Calculations on orthorhombic LaAuOTe in Cmme, #67 with r²SCAN yield an O 2p orbital occupancy per atom of 4.7, a DOS-weighted average of E − E_VBM over occupied O 2p states of -3.98 eV, a Te 5s orbital occupancy per atom of 1.7, a DOS-weighted average of E − E_VBM over occupied Te 5s states of -11.55 eV, a Te 5p orbital occupancy per atom of 4.6 and a DOS-weighted average of E − E_VBM over occupied Te 5p states of -2.79 eV. With r2SCAN+rVV10, we obtain for monoclinic Tl3LaTm2Te6 in C2/m, #12 a shortest Tm–Te distance of 3.05 angstrom, a shortest La–Te distance of 3.19 angstrom and a shortest Tl–Te distance of 3.37 angstrom. With r²SCAN, we obtain for monoclinic Rh3Zn7 in C2/m, #12 a volume per atom of 14 Å³/atom. Calculations on orthorhombic FeCoNiPt in Pmmm, #47 with r²SCAN yield an optical absorption per unit volume of a small spherical particle in water between 400 and 700 nm of 11 μm²/μm³ and an optical absorption per unit volume of a small spherical particle in water between 700 and 1350 nm of 4.2 μm²/μm³. With r²SCAN, we obtain for BaPdZn3 in Pm-3m an ε″ (interband, 3 eV) of 9.8 and an ε″ (interband, 5 eV) of 5.1. With r2SCAN+rVV10, we obtain for trigonal Ba9Bi3N2 in P-3m1, #164 an E_f of -0.9 eV atom⁻¹. Calculations on tetragonal CaNiIrGa2 in I-4m2, #119 with r²SCAN yield a spectral width of the indefinite-permittivity range of 0.00 eV and an absorptive part ε2 of the interband dielectric function averaged from 800 to 2500 nm of 29. Calculations on HfIrCuSn in F-43m with HSE yield a theoretical bandgap of 0.6 eV.